Computed values

[HSE06 on r2SCAN+rVV10 geometries] substrate-free Hf0.5Zr0.5O2 film 3 cation layers thick, cut parallel to the (-111) plane of the monoclinic P21/c crystal, Hf and Zr in alternate planes, with 4 H2O taken up on each face per 44 Å² cell (remark: not checked against measurements): relative energy ΔE taking the bulk m-phase (P21/c) and isolated H2O at 0 K as zero = -140.1 meV per cation
[PBE0-D4//rev-vdW-DF2] GeBr4 crystal, molecular crystal, space group Pa-3, 8 formula units per primitive cell (remark: the same calculation in rev-vdW-DF2 missed its lab check on differences between like compounds): static energy of sublimation ΔE_sub, phonons and molecular vibrations excluded = 71.5 kJ mol⁻¹, molar sublimation enthalpy Δ_subH_m(298 K) = 66.6 kJ mol⁻¹, dispersion component (D4) of the static energy of sublimation = 80.8 kJ mol⁻¹
[harmonic transition-state theory on r2SCAN+rVV10//rev-vdW-DF2] reaction Mo((CH3)3CN)2Cl2* + Si(CH3)3* → Mo((CH3)3CN)2Cl* + SiCl(CH3)3* on Mo(110) (remark: the same calculation in rev-vdW-DF2 missed its lab check on barriers): lg(kf/s⁻¹) at 200 °C, site-normalised, unit coverages = -9.9, lg(kf/s⁻¹) at 300 °C, site-normalised, unit coverages = -5.7, lg(kf/s⁻¹) at 400 °C, site-normalised, unit coverages = -2.7, log10(k_rev/s⁻¹) at 300 °C, per site at unit coverages = 7.0
[transition-state theory with Eckart tunneling on PBE0-D3(BJ)//ωB97X-D3(BJ)] gas-phase abstraction Ru(PhEt)(chd) + H → Ru(cyclo[C(CH2CH2)CHCHCHCHCH])(chd) + H2, PhEt: ethylbenzene, chd: 1,3-cyclohexadiene (remark: not checked against measurements): log10(k∞/cm³ molecule⁻¹ s⁻¹) at 100 °C = -14.5, log10(k∞/cm³ molecule⁻¹ s⁻¹) at 200 °C = -13.8, log10(k∞/cm³ molecule⁻¹ s⁻¹) at 300 °C = -13.2, log10(k∞/cm³ molecule⁻¹ s⁻¹) at 400 °C = -12.8
[LAK on r2SCAN geometries] amorphous In-Ga-Zn oxide (In:Ga:Zn = 10:1:1), Zn atom (bonded to 4 O; to 5 O without the defect; 2.56 Å from the defect) at an O vacancy holding two H (charge +2; as one H on metal and a hydroxyl; the missing O was bonded to 3 In and 1 Zn; nearest metals In at 1.9 Å, In at 2.3 Å, Zn at 2.6 Å, In at 2.8 Å and In at 3.4 Å) (remark: such values missed their lab check; a learned potential made the glass): zinc-67 quadrupolar coupling C_Q = 38.9 MHz
[r2SCAN with spin–orbit coupling + Boltzmann transport with a constant mean free path] InNbS2 in P-6m2, r2SCAN structure (remark: the same calculation in r2SCAN missed its lab check): ordinary low-field Hall coefficient RH for B ∥ a at 295 K (negative for electrons) = 1.40 ×10⁻¹⁰ m³/C, low-field ordinary RH (295 K, H ∥ c) = 2.27 ×10⁻¹⁰ m³/C, ordinary ⟨RH⟩ (295 K, B → 0, orientation average) = 1.69 ×10⁻¹⁰ m³/C
[HSE] zinc-blende SiGe in F-43m, vacancy of Ge, an ordered alloy, in its lowest form at each charge (remark: the same atoms are lower as another defect; the spin is unsure; not checked against measurements): change in defect formation energy at -1.5% volumetric strain under hydrostatic deformation, charge state 0 = -218 meV, change in defect formation energy at +1.5% volumetric strain under hydrostatic deformation, charge state 0 = 190 meV, strain-induced change in formation energy of the defect in charge state 0, most favourable orientation, (001) biaxial strain of -2% = -914 meV, strain-induced change in formation energy of the defect in charge state 0, most favourable orientation, (001) biaxial strain of +2% = 78 meV, change in defect formation energy at -1% strain under uniaxial stress along [110] for charge state 0, most favorable orientation = -205 meV, change in defect formation energy at +1% strain under uniaxial stress along [110] for charge state 0, most favorable orientation = 22 meV
[r2SCAN + Landauer transport] F at the (11-21)[1-100] symmetric tilt grain boundary in hcp Ru, substituting for Ru, 4.77 solute atoms per nm² (remark: this method missed its lab check on pure metals' clean boundaries; the solute changed the boundary's structure): solute contribution to the specific grain boundary resistance = 0.379 fΩ m², specific resistance = 0.775 fΩ m², electron reflection coefficient R (mean) = 54.9 %, area-normalised Landauer conductance, G/A = 0.7088 ×10¹⁵ S/m²
[rev-vdW-DF2] isolated platinum adatom on an unsupported 2H-MoS2 monolayer: charge state with the lowest formation energy at midgap EF = 0.00 e
[LDA on r2SCAN+rVV10 geometries] missing O atom at the (010) 180° domain wall of ferroelectric orthorhombic HfO2 (space group Pca2₁), with the tetragonal pattern kept and the polar layers in register, at -1% biaxial strain across the polar axis, charge +2, defect at (0.25, 0.25, 0.25) of the non-polar parent's cell, 4-fold O site, one defect per 53 Å² of wall (remark: not checked against measurements; the wall slides freely from some places; the wall is held partway through a step, so it depends on the defects' spacing; uncorrected for its images' field, which can attract the wall): Eb to the domain wall (positive if attractive) = 0.973 eV
[r2SCAN+rVV10] layered hexagonal GaN alloyed with Ca and Ti (25% and 25% of the cation sublattice, respectively), flat layers imposed, stress-free, one quasi-random Ga24Ca12Ti12N48 cell (remark: the same calculation in HSE06 missed its lab check): calculated electronic band gap (counting any defect levels) = 1.12 eV
[PBEsol on r2SCAN geometries] tantalum silicide TaSi2 in P6222, diffusion of interstitial Cu (remark: not checked against measurements): Em along [100] = 1.58 eV, 3D migration barrier = 1.91 eV, transition-state solution energy of Cu, highest saddle, vs. elemental bulk Cu = 4.15 eV